First-principles data

Formula  Symmetry  Case  Method  Remark  Result
Ti4CrGa3  I4/mmm  -  HSE  -  density of states within about 0.2 eV of the Fermi energy 0.501 states/eV per atom
Ca2Au2AsSb  P3m1  -  GGA-PBEsol  -  bulk modulus K 57 GPa
PtNiZn3 (110)  C2/c  8.2 Å film  HSE  -  calculated E_g 0.0 eV
TaPd  P4/nmm  Pb substituting for Pd (PbPd), 1 in 16  HSE  doubtful: it includes the strain energy of another functional's geometry  energy of substitution 2.4 eV
In6GaBi2 (100)  C2/m  9.2 Å film  GGA-PBEsol  -  calculated E_g 0.0 eV
AlAsO4  Cmmm  (100) surface, 12.0 Å film  r2SCAN+rVV10  -  surface energy σ 2.8 J/m²
V5Cu  C2/m  -  r²SCAN  -  density of states within about 0.4 eV of the Fermi energy 1.119 states/eV per atom
CuZnBi  F-43m  Te substituting for Bi (TeBi), 6.25% Te  GGA-PBEsol  doubtful  density of states within about 0.4 eV of the Fermi energy 0.328 states/eV per atom